Computed values

We ran r2SCAN meta-GGA on CaMg6In4 (P-6m2) and found that its unscreened Drude plasma frequency ħω_p is 4.31 eV, its unscreened plasma energy (minimum over polarisation directions) is 4.16 eV, its first (lowest) plasmon energy is 11.16 eV, its plasmonic quality factor −ε1/ε2 at 633 nm is 0.31, its solar absorptance of an opaque sample is 29 % and its light transmittance τv of a 10 nm layer is 13 %.